Q: What does r²SCAN give for Al₃Zn₈Ca₃ (Immm)?
A: The Ca 3d partial density of states at the Fermi level per eV per Ca atom is 0.56, the Zn 3d partial density of states at the Fermi level per eV per Zn atom is 0.008 and the Al 3p partial density of states at the Fermi level per eV per Al atom is 0.30.